We ran HSE06 ΔSCF on r2SCAN geometries on the Vac<sub>Ga</sub>-H<sub>i</sub> associate in zinc-blende GaP (charge -2, atom: P with 1 H at 1.42 Å and 3 Ga at 2.36 Å, 1.4 Å from the defect) (remark: such values missed their lab check, which had only other elements; one k-point can split like atoms by about 0.3 eV) and found that its P 2p binding energy shift with respect to the pristine bulk is -0.15 eV.